Computed values

Crystal	Case	Functional	Remark	C_Q(⁷¹Ga) [MHz]
low-density non-crystalline InGaZnO4 (mass density 5.53 g/cm³)	Ga atom (bonded to 4 O; 2.38 Å from the defect) at an O vacancy holding two H (charge +2; as one H on metal and a hydroxyl; the missing O was bonded to 1 Ga and 2 Zn; nearest metals Ga at 2.1 Å, Zn at 2.2 Å, Zn at 2.5 Å, Zn at 3.3 Å and Ga at 3.9 Å)	HSE06 on r²SCAN geometries	such values missed their lab check; a learned potential made the glass; the sign means little, as η is near 1	12.0